| Formula | Case | Theory | Remark | Difference in mean electrostatic potential at the atomic sites (layer 2 minus layer 1, counted from the bottom) [mV] | Difference in mean electrostatic potential at the atomic sites (layer 3 minus layer 2, counted from the bottom) [mV] |
|---|---|---|---|---|---|
| 3-layer stack of InSe in AbbA CaaC AccA stacking | atomic planes listed from the bottom, A/B/C for anions and a/b/c for cations | HSE06 on r2SCAN+rVV10 geometries | not checked against measurements | 11.9 | -13.3 |